Calculated properties

Sc2RuPt in Fm-3m
functional: LDA
mean density of states in a window of roughly ±0.2 eV centred on EF: 0.316 states/eV per atom
mean carrier speed at the Fermi energy: 5.149 10⁵ m/s

rhombohedral Ag2AuPt in R-3m, No. 166, under uniaxial strain of +2.4% in the [0001] direction, other dimensions fixed
functional: BEEF-vdW
mean density of states in a window of roughly ±0.2 eV centred on EF: 0.353 states/eV per atom
mean carrier speed at the Fermi energy: 9.529 10⁵ m/s

hexagonal ZrO in P-62m, No. 189
functional: PBEsol
mean density of states in a window of roughly ±0.2 eV centred on EF: 0.052 states/eV per atom

Co3Zn2B2 in Cmmm
functional: HSE06
remark: doubtful: the cell isn't fully relaxed
mean density of states in a window of roughly ±0.2 eV centred on EF: 0.161 states/eV per atom
spin polarisation near the Fermi level: 22.70 %
largest local magnetic moment (spin contribution): 1.863 μ_B

monoclinic In4La3Ge2 in C2/m, No. 12
functional: HSE06
mean density of states in a window of roughly ±0.2 eV centred on EF: 0.301 states/eV per atom

Sc2FeTl4Sn2 in I4/mmm
functional: r2SCAN
mean density of states in a window of roughly ±0.2 eV centred on EF: 0.461 states/eV per atom
largest local magnetic moment (spin contribution): 2.700 μ_B

tetragonal Ni4Ag3Si in P4/mmm, No. 123, under 9 GPa pressure
functional: PBEsol
remark: doubtful: the average over energy may be far from the value at the Fermi level itself, and can even change the other way
mean density of states in a window of roughly ±0.2 eV centred on EF: 0.762 states/eV per atom

L12 Rh3V, -1.6% equibiaxial strain in (001)
functional: HSE06
remark: doubtful: the average over energy may be far from the value at the Fermi level itself, and can even change the other way
mean density of states in a window of roughly ±0.2 eV centred on EF: 0.350 states/eV per atom

monoclinic Ag3Nb5 in C2/m, No. 12
functional: r2SCAN
mean density of states in a window of roughly ±0.2 eV centred on EF: 0.802 states/eV per atom

hexagonal HfPo in P63/mmc, No. 194
functional: r2SCAN
mean density of states in a window of roughly ±0.2 eV centred on EF: 0.319 states/eV per atom

cubic NpH2 in Fm-3m, No. 225, (001)-plane biaxial strain: +2.4%, cell clamped out of plane
functional: r2SCAN
remark: not the ground state
mean density of states in a window of roughly ±0.2 eV centred on EF: 1.047 states/eV per atom
mean carrier speed at the Fermi energy: 1.570 10⁵ m/s
spin polarisation near the Fermi level: 69.37 %
largest local magnetic moment (spin contribution): 3.607 μ_B

Ga2AlBP3Sb in P3m1, +0.75% biaxial strain in the (0001) plane
functional: r2SCAN-L
mean density of states in a window of roughly ±0.2 eV centred on EF: 0.117 states/eV per atom

monoclinic ReV2S6 in Cm, No. 8, uniaxially strained by +0.75% along [010]
functional: r2SCAN+D3(BJ)
mean density of states in a window of roughly ±0.2 eV centred on EF: 0.406 states/eV per atom
strain energy Es: 0.576 meV atom⁻¹
stress along the uniaxial loading direction (positive for tension): 1.501 GPa

tetragonal LuY4P5 in I4/m, No. 87
functional: WC
mean density of states in a window of roughly ±0.2 eV centred on EF: 0.113 states/eV per atom

tetragonal Ag5ZrLu4 in P4/mmm, No. 123, +5.4% [001]/[110] shear strain
functional: HISS
mean density of states in a window of roughly ±0.2 eV centred on EF: 0.576 states/eV per atom
strain energy Es: 9.430 meV atom⁻¹
shear component of the stress tensor: 2.401 GPa

tetragonal Ta2PbBaO6 in P4/mmm, No. 123, +2% equibiaxial strain in (001)
functional: WC
mean density of states in a window of roughly ±0.2 eV centred on EF: 0.353 states/eV per atom

MoCoNiSi6 in Imm2
functional: LDA
mean density of states in a window of roughly ±0.2 eV centred on EF: 0.296 states/eV per atom

tetragonal InCoMn in I4mm, No. 107
functional: rMS-RPBEl
mean density of states in a window of roughly ±0.2 eV centred on EF: 0.257 states/eV per atom
mean carrier speed at the Fermi energy: 7.174 10⁵ m/s
spin polarisation near the Fermi level: 45.20 %
largest local magnetic moment (spin contribution): 3.616 μ_B

SnAsTe3 in P21/m
functional: TPSS
mean density of states in a window of roughly ±0.2 eV centred on EF: 0.431 states/eV per atom

tetragonal Sn2ZnY in P4/nmm, No. 129, uniaxially strained by +1.2% along [100]
functional: PBEsol
mean density of states in a window of roughly ±0.2 eV centred on EF: 0.412 states/eV per atom
strain energy Es: 0.880 meV atom⁻¹
stress along the uniaxial loading direction (positive for tension): 1.111 GPa

BaCo3O4 in Cmmm
functional: EV93
mean density of states in a window of roughly ±0.2 eV centred on EF: 0.890 states/eV per atom
spin polarisation near the Fermi level: -77.22 %
largest local magnetic moment (spin contribution): 1.351 μ_B

monoclinic TaFeTe3 in P21/m, No. 11, ferromagnetically ordered
functional: rev-vdW-DF2
mean density of states in a window of roughly ±0.2 eV centred on EF: 0.543 states/eV per atom
spin polarisation near the Fermi level: 8.84 %
largest local magnetic moment (spin contribution): 1.966 μ_B

tetragonal Pd3Cr in I4/mmm, No. 139
functional: PBEsol
mean density of states in a window of roughly ±0.2 eV centred on EF: 1.320 states/eV per atom
spin polarisation near the Fermi level: 54.17 %
largest local magnetic moment (spin contribution): 2.668 μ_B

tetragonal Al2Rh3Mo in P4/mmm, No. 123, uniaxially strained by -0.75% along [001]
functional: HSE06
remark: doubtful: the average over energy may be far from the value at the Fermi level itself, and can even change the other way
mean density of states in a window of roughly ±0.2 eV centred on EF: 0.186 states/eV per atom